DFT results

When a nitrogen–sulfur defect pair (N_{P}–S_{P}) in ZB indium monophosphide (charge state +1) is calculated with DFT (r2SCAN) (remark: such values missed their lab check, which had only other elements; one k-point can split like atoms by about 0.3 eV), the initial-state In 3d BE shift vs. pristine bulk (one atom, 1.4 Å from defect center) is 0.88 eV, the average change in indium 3d binding energy from its perfect-crystal value for 2 atoms 3.1 Å from the defect center (initial-state approximation) is 0.48 eV, the average change in indium 3d binding energy from its perfect-crystal value for 2 atoms 3.4 Å from the defect center (initial-state approximation) is 0.59 eV, the average change in phosphorus 2p binding energy from its perfect-crystal value for 4 atoms 3.5 Å from the defect center (initial-state approximation) is 0.29 eV, the initial-state In 3d BE shift vs. pristine bulk (one atom, 4.1 Å from defect center) is 0.46 eV and the initial-state In 3d BE shift vs. pristine bulk (one atom, 4.5 Å from defect center) is 0.67 eV.

We ran DFT (r2SCAN) on an O atom (bonded to 4 In; 3.29 Å from the defect) at an O vacancy with one H 2.0 Å away (charge -1; as H on metal; the missing O was bonded to 3 In and 1 Zn; the metals nearest to the vacant site are Zn at 1.5 Å, In at 2.0 Å, In at 2.3 Å, In at 2.8 Å and In at 3.0 Å) in amorphous oxide of In and Zn in the atomic ratio 1:1 (remark: such values missed their lab check; a learned potential made the glass; it may ionize in a larger cell; metals trap two of the electrons, and in HSE06 such forms are almost never as stable as charge +1) and found that its ¹⁷O quadrupolar coupling constant C_Q is -3.52 MHz and its quadrupolar asymmetry parameter ηQ is 0.59.

When an O atom (bonded to 2 In and 1 Ga; 2.82 Å from the defect) at interstitial H (charge -1; as a hydroxyl; nearest metals Ga at 2.3 Å, In at 2.8 Å, In at 2.8 Å, In at 2.9 Å and Ga at 2.9 Å) in amorphous In-Ga-Zn oxide (In:Ga:Zn = 2:3:1) is calculated with DFT (r2SCAN) (remark: not checked against measurements; a learned potential made the glass; metals trap two of the electrons, and in HSE06 such forms are almost never as stable as charge +1; includes a lasting rearrangement of the glass; without the cell's charged background, about 0.2 eV higher per unit of positive charge; with the core hole its sign may differ), the O 1s XPS binding energy shift (initial-state approximation) referenced to the mean of all O sites in the defect-free film is -0.26 eV and the change in the atom's initial-state O 1s binding energy on introducing the defect is -0.19 eV.

When Na at an Ni site in a-Ni50Ta50 (site average) is calculated with RPBE on r2SCAN geometries (remark: not checked against measurements; a learned potential made the glass; only 1 site gave a value; sites were chosen for an easy hop of the host's atom), the attractive interaction energy with a neighbouring Ni vacancy (negative if repulsive) is 0.02 eV.

We ran HSE06 on r2SCAN geometries on cubic BN (F-43m) with Si on 1.56% of the N sites (1.3×10²¹ cm⁻³) (periodic array of neutral dopants, at the undoped r2SCAN lattice, site symmetry 3m, no spin-orbit coupling) (remark: not checked against measurements; another form is close in energy, and other methods may prefer it) and found that its scattering potential of the dopant for valence band holes (product of cell volume and r.m.s. matrix element, wave vector change 0.75 Å⁻¹, 0.30 eV from the band edge) is 16 eV Å³.

We ran r2SCAN+rVV10 on S vacancy filled by OH2 in a freestanding 2H-MoS2 monolayer (remark: the same atoms are lower as another defect; not checked against measurements) and found that its formation energy when neutral (from O2 gas, H2 gas and α-S) is 0.40 eV.

We ran hybrid DFT (HSE06) on Ga on Mg's site next to a vacancy of Mg in MgO (Fm-3m) (in its lowest form at each charge) (remark: the supercell may bias an open shell's anisotropy; not checked against measurements) and found that its thermodynamic transition level ε(0/-1) relative to the valence band maximum at a hydrostatic volumetric strain of -1.5% is 0.742 eV, its thermodynamic transition level ε(0/-1) relative to the valence band maximum at a hydrostatic volumetric strain of +1.5% is 0.723 eV, its Ev-referenced 0/-1 charge-state transition energy at -2% biaxial strain in the (001) plane, most favourable orientation is 0.713 eV, its Ev-referenced 0/-1 charge-state transition energy at +2% biaxial strain in the (001) plane, most favourable orientation is 0.711 eV, its thermodynamic transition level (0/-1) relative to the valence band maximum, uniaxial stress along [110] giving -1% strain, energetically preferred orientation is 0.716 eV and its thermodynamic transition level (0/-1) relative to the valence band maximum, uniaxial stress along [110] giving +1% strain, energetically preferred orientation is 0.690 eV.

We ran HSE06 on r2SCAN geometries on an In atom (bonded to 5 O and 1 H; to 6 O without the defect; 2.20 Å from the defect) at an O vacancy holding one H (charge -1; as H on metal; the missing O was bonded to 1 In and 2 Ga; nearest metals Ga at 1.8 Å, Ga at 2.0 Å, In at 2.4 Å, Ga at 2.8 Å and In at 3.1 Å) in amorphous oxide of In and Ga in the atomic ratio 2:1 (remark: such values missed their lab check, which had only other elements; a learned potential made the glass; it may ionize in a larger cell; metals trap two of the electrons, and in HSE06 such forms are almost never as stable as charge +1) and found that its ¹¹⁵In quadrupole coupling C_Q (eQV_zz/h) is 148 MHz.